Compound	Symmetry	System	Method	Remark	Computed band-gap energy [eV]	measured
Al3PAs2 (100) surface	C2, #5	film thickness 5.9 Å	optPBE-vdW	-	0.38	-
trigonal BaSi2 (10-11) surface	-	film thickness 11.6 Å	rMS-RPBEl	-	0.00	bulk BaSi2 (orthorhombic): band gap 1.3 eV (polycrystal, resistivity vs temperature)
Mg2Cd2S3Te	P3m1, #156	-	HSE06	-	1.05	-
Ca2La3Ir2	C2/m, #12	-	vdW-DF2	-	0.00	-
RuIn3	-	(100) film, about 7 Å thick	HSEsol+SOC	-	0.00	-
Bi2SSe2 (010) surface	Pnma, #62	film thickness 6.1 Å	HSE06	-	2.05	-
Ta2W2VC5 (110) surface	I4/mmm, #139	film thickness 8.7 Å	HSE06	-	0.00	-
AuSb (11-20) surface	R-3m, #166	film thickness 6.1 Å	HSE06	-	0.00	-
K2PdS2 (010) surface	Cmc21, #36	film thickness 22.9 Å	AM05	-	0.22	-
InAlPAs	Pmm2	-	HSE06	-	1.88	-
Mg2YAs2	P-3m1, #164	-	r2SCAN+D3(BJ)+SOC	-	0.00	-
Mg3Y3Au2Cu (10-10) surface	P-62m, #189	film thickness 13.0 Å	PBEsol	-	0.00	-
PtAg2 (001) surface	P2/m, #10	film thickness 12.3 Å	HSE06	-	0.00	-
TaVO5	P4/n, #85	-	sX-LDA	-	3.03	-
BaAuSbSe3	P21/m	(010) surface, 6.1 Å film	HISS+SOC	-	1.74	-
YSc2Al6	P6/mmm	(10-10) surface, 13.4 Å film	HSE12s	-	0.00	-
La4ZnAl2	R-3m, #166	-	r2SCAN+SOC	-	0.00	-
Ba2NiPd3P8	P-4m2, #115	-	HISS+SOC	-	0.00	-
Cd4FeOSe4	I-4	(100) surface, 4.5 Å film	LDA+SOC	-	0.00	-
KBH4	P42/nmc	(100) surface, 11.6 Å film	HISS	-	7.06	-
VRh4Pt4	I4/mmm, #139	-	PBEsol	-	0.00	-
CaLa2Ir	R-3m, #166	-	PBEsol	-	0.00	-
Ba2HfNbO6	Fm-3m	-	HSE06	-	0.00	-
BiTeSeCl4	P-1	-	M06-HF	-	5.78	-
Cd3Zn2S2Te3	Imm2, #44	-	HSE06	-	1.51	-
eta-Mn3N2 (110) surface	-	film thickness 7.9 Å	r2SCAN	not the ground state	0.00	-
Hf2TiTe6	P-31m	-	HSE06+D3(BJ)	-	0.00	-
PbTe	-	(11-20) slab, ~11 Å thick, outermost Pb replaced by Ge	PBEsol	-	0.00	-
Ca4IrPt (001) surface	C2/c, #15	film thickness 7.8 Å	r2SCAN	-	0.00	-
TaNbMoP3 (010) surface	Cm, #8	film thickness 4.9 Å	HSE03+SOC	-	0.00	-
Zr2CoSi2 (010) surface	C2/m, #12	film thickness 5.8 Å	HSE06	-	0.00	-
Cs4K4Te3Se	I4mm	-	GW (G0W0 from r2SCAN)	-	3.56	-